First-principles data

1. nickel monosilicide in Pnma, Pt on one Ni site paired with C displaced from the center of a second, vacant Ni site, MnP type structure, 96-site supercell, 3.37 Å apart, on lattice sites 2.69 Å apart, sharing 1 host neighbour, C beside 4 Si and 1 Ni: DFT (r2SCAN) change in total relaxation volume on association of the two defects 0.5 Å3, max. displacement of a matrix atom 0.57 Å, Pt Bader charge -1.77 e, minimum Pt-Si distance 2.38 Å, off-center displacement of Pt 0.13 Å, C Bader charge -2.55 e